First-principles data

Q: What does GGA-PBEsol give for Ag3CoCu2Sn6 [P-3m1] (uniaxial ε_[11-20] = +3%, ε⊥ = 0)?
A: The mean density of states in a window of roughly ±0.4 eV centred on EF is 0.482 states/eV per atom, the strain-induced change in total energy is 6.150 meV per atom and the uniaxial tensile stress (negative in compression) is 3.237 GPa.

Task: estimate the GGA-PBEsol result for As3Ga2In [Imm2] (+0.5% (010) biaxial strain).
Answer: lowest ω_opt(Γ) (< 0 if imaginary) 57.60 1/cm

Task: estimate the r2SCAN+D3(BJ) result for WPtSe2Te2 [P3m1].
Answer: heat of formation -0.12 eV per atom

Task: estimate the GGA-PBE result for α-titanium.
Answer: mean density of states in a window of roughly ±0.2 eV centred on EF 1.008 states/eV per atom and average Fermi velocity 2.684 10⁵ m/s

Task: estimate the DFT-LDA result for ordered ZnS0.2Te0.8 [R3m].
Answer: cell volume per atom 25.9 Å^3/atom

Q: What does GGA-PBEsol give for ordered Al0.5Ga1.5O3 [Cm] (-1% (010) biaxial strain)?
A: The longest O–neighbour distance in the first coordination sphere is 2.063 Å and the relative change in the (010) interplanar spacing is 0.585 %.

Task: estimate the GGA-PBE result for CO6SiSr2 [R32].
Answer: heat of formation -2.49 eV per atom

Measurements on CoFe (Pm-3m) find a saturation moment per atom of 2.5 μB (0 K).
Task: estimate the r²SCAN result for CoFe [P-6m2].
Answer: net magnetization 2.32 Bohr magnetons per atom